FeCoSi (P-62m), neutral Fe on the Co site, 27-atom host supercell, chemical potentials taken from the elemental phases by r2SCAN+rVV10 (remark: doubtful: it includes the strain energy of another functional's geometry) -> energy of formation 0.24 eV
Be₄B(100) surface (P4/nmm), 10.0 Å thin film by hybrid DFT (HSE06) (remark: doubtful: it includes the strain energy of another functional's geometry) -> surface energy per unit area 2.16 J/m^2
Ti3CN2 (Cmcm), (001) surface, 8.5 Å film by N12 -> work function 2.99 eV
Mg₂CdSn₃O₆ (P1), N on the O site (site 2 of 3), 1/12 substitution by HSE06+D3(BJ) -> calculated largest spacing between adjacent energy levels near the Fermi level 1.240 eV, calculated E_gap (HOMO-LUMO) 0.706 eV, cell spin magnetic moment 1 μB, maximum atom-resolved spin moment 0.334 μB
Y₃Ag₂Si₄(010) surface (C2/m), 4.2 Å thin film by DFT (LDA) -> N(E) within ~0.2 eV of E_F 0.544 states/eV per atom
PdAu₂Sn₄ (C2/m) by DFT-PBEsol -> formation energy -0.31 eV/atom
Mn₂AuC(11-20) surface (R-3m), 7.2 Å thin film by hybrid DFT (HSE06) -> calculated E_g 0.00 eV
La₆SbTe₃S₂ (C2/m), Se on the S site, 1/6 substitution by DFT (r2SCAN) -> N(E) within ~0.4 eV of E_F 0.527 states/eV per atom